Simulation summary

- an extra K atom in amorphous Ta75Si25, relaxed from the largest voids, mean over sites: r2SCAN (remark: this method missed its lab check; a learned potential made the glass; single hops understate the barrier to diffusion) minimum migration energy for one hop 1.68 eV, solution energy at the saddle point of the lowest-barrier hop, relative to bulk K 7.99 eV
- ZnSe (zinc selenide), zinc divacancy (Vac_Zn–Vac_Zn), charge -2, atom: Se with 1 Se at 2.44 Å and 2 Zn at 2.49 Å, 1.9 Å from the defect: r2SCAN ground-state partial charge on selenium from Bader analysis -0.32 e, Bader charge difference Δq of Se (defective minus pristine crystal) 0.48 e
- elementary step CH3CH2OH* → CH3CHOH* + H* on CH2CHCH2-covered Ru(0001) with 2.9 preadsorbed CH2CHCH2 per nm², 1.02 nm² cell: optB88-vdW//rev-vdW-DF2 (remark: the same calculation in rev-vdW-DF2 missed its lab check on clean surfaces' barriers; it binds differently on the clean surface) transition-state energy relative to that on the clean surface, both referenced to the gas phase 0.38 eV
- the aqueous cleavage of the Si-N bond of Si(NH2)2(OH)-NH2 (a cluster model of silicon nitride) by water (helped by NH3), 3 further explicit waters, etchant at 1 mol/L, direct path with no adduct: ωB97M-V/SMD//B3LYP-D4 (remark: this method missed its lab check; ωB97M-V's Si-N barriers are far below those from measured etch rates) Gibbs energy of activation at 25 °C taken as the largest increase from the reactants or any preceding minimum 58.9 kJ/mol, lg(k/s⁻¹) per bond from Eyring theory at 25 °C and c(etchant) = 1 mol/L 2.5, dilute-limit log k at 25 °C (k = second-order Eyring rate constant per bond in M⁻¹ s⁻¹) 2.5
- a single Zn adatom at an A step (with a square microfacet) of Co(0001): r2SCAN+rVV10 E(step foot) − E(terrace) -0.449 eV
- (101) surface of α-cristobalite SiO2 with a single-silanol density of 4.9 nm⁻², surface O atom (bonded to Si, and to Zr of the adsorbate; 0.2 Å above the adsorbate-free surface's top heavy atom) beside the adsorbed product of the step O-Zr(MeCp)2(OMe)* + O3 → O-Zr(MeCp)(OMe)(MeCpO3)* (earlier: Zr(MeCp)2Me(OMe) binds at O-H and loses Me as CH4), coverage 0.61 per nm²: r2SCAN+rVV10 (remark: the product may have lower forms) O-Si bond distance 1.61 angstrom, substrate–adsorbate bond distance d(O–Zr) 1.96 angstrom
- aqueous deprotonation with ligand loss [Sn(C2HO4)(H2O)3]⁺ → [Sn(C2O4)(H2O)2] + H2O + H⁺, ligand, in any protonation state: oxalate: ωB97M-V/C-PCM//B3LYP-D4 with no outer waters and a literature proton hydration energy (remark: the same calculation in ωB97M-V/SMD missed its lab check) dissociation constant (pKa, 25 °C) -6.8
- aqueous reaction Si(NH2)F2-NHSiH3 + H2PO4⁻ (Si–N scission, SiN_x cluster model), 3 further explicit waters, etchant at 1 mol/L, associative path: r2SCAN-D4/SMD//B3LYP-D4 (remark: this method missed its lab check; the change with temperature is unreliable; probably overstates the barrier, as another protonated group would leave first; ωB97M-V's Si-N barriers are far below those from measured etch rates) lg(k/s⁻¹) per bond from Eyring theory at 80 °C and c(etchant) = 1 mol/L 6.5, lg(k/s⁻¹) per bond from Eyring theory at 160 °C and c(etchant) = 1 mol/L 6.1
- AlH(CH3)2(ads) → Al(CH3)2(ads) + H(ads) on Al-terminated Al3Ti(110), CH3CH(CH3)O-precovered at 3.6 nm⁻², 1.4 nm² cell: r2SCAN+rVV10//rev-vdW-DF2 (remark: the same calculation in rev-vdW-DF2 missed its lab check on clean surfaces' barriers; the layer rearranges into a higher form than its reference, and a lower one may exist; the barrier may be too low, as DFT didn't follow the whole path; it binds differently on the clean surface) transition-state energy relative to that on the clean surface, both referenced to the gas phase 1.12 eV
- a-InGaZnO (In:Ga:Zn = 10:1:1), O atom (neighbours In at 2.15 Å (which has 5 O), In at 2.16 Å (5 O), In at 2.16 Å (4 O), In at 2.52 Å (5 O); 2.48 Å from the defect) at an O vacancy holding one H (charge -1; as H on metal; the missing O was bonded to 3 In and 1 Ga; nearest metals In at 1.8 Å, Ga at 1.9 Å, In at 2.4 Å, In at 2.8 Å and In at 3.4 Å): r2SCAN (remark: such values missed their lab check; a learned potential made the glass; it may ionize in a larger cell; metals trap two of the electrons, and in HSE06 such forms are almost never as stable as charge +1) nuclear quadrupole coupling constant C_Q of ¹⁷O 3.24 MHz, quadrupolar asymmetry parameter η_Q 0.55
- BiSbTe3 [P2/m], Ba at the Sb position (Ba_Sb), an ordered alloy: HSE06 + a hydrogenic model with r2SCAN's band mass (remark: an unsure finite-size correction; spin-orbit coupling matters here, and is left out; this method missed its lab check) (-/0) defect level above the top of the valence band 0.00 eV, (-/0) defect level below the bottom of the conduction band 0.63 eV
- glassy InGaZnO4, Ga atom (neighbours O at 1.83, 1.86 and 1.88 Å; H at 1.56 Å; nearest metal Ga at 2.93 Å; 1.56 Å from the defect) at an O vacancy holding one H (charge -1; as H on metal; the missing O was bonded to 1 In, 2 Ga and 1 Zn; nearest metals Ga at 1.5 Å, Zn at 1.7 Å, In at 2.4 Å, Ga at 2.5 Å and Ga at 2.9 Å): HSE06 ΔSCF on r2SCAN geometries (remark: not checked against measurements; a learned potential made the glass; it may ionize in a larger cell; metals trap two of the electrons, and in HSE06 such forms are almost never as stable as charge +1; without the cell's charged background, about 0.2 eV higher per unit of positive charge) Ga 2p chemical shift in binding energy, referenced to the average of all Ga sites in the defect-free film -0.67 eV
- NbP [I41md], free-standing 1.84 nm thick (100) film, 11 atomic layers: RPBE on rescaled r2SCAN geometries (remark: not checked against measurements) formation energy per atom relative to the parent bulk crystal at 0 K 0.267 eV/atom, surface excess energy based on nominal area at 0 K 2.43 J m⁻²
- Sr-doped m-Hf0.5Zr0.5O2 (P21/c), 3.12 cat% Sr, with 1.56% compensating O vacancies, clamped to the polar phase's (111) plane at +3% biaxial strain, in its own lowest orientation, one quasi-random Zr16Hf15SrO63 cell: PBEsol (remark: not checked against measurements) energy above the polar Pca2_1 film -46.5 meV per formula unit
- β-silicon nitride [P6_3/m], vacancy–C defect pair (Vac_N–C_Si), on the N site with 3 Si neighbours at a mean 1.73 Å, net spin 1 μB at charge +2 and 0 μB at charge +1: r2SCAN (remark: one charge is never the lowest (negative U); one charge would lose its carrier to a band; such energies were too low in their lab check) vertical emission energy for radiative capture of an electron by the defect in charge state +2 3.52 eV, vertical optical transition energy for hole ionization at q = +2 1.47 eV
- elementary step MoO2I2* → MoO2I* + I* on Si-covered Mo(321) with 5.4 preadsorbed Si atoms per nm², 1.11 nm² cell: rev-vdW-DF2 (remark: this method missed its lab check on clean surfaces' barriers) apparent activation energy relative to the gas-phase reactant -4.22 eV, transition-state energy relative to that on the clean surface, both referenced to the gas phase 2.66 eV